First-principles data

Br2FSnTl (1 0 0) in Imm2 / HSE06, as a correction to r2SCAN+rVV10 / HSE06 depth of the valence band maximum below the vacuum level: 6.30 eV / EA (HSE06): 2.69 eV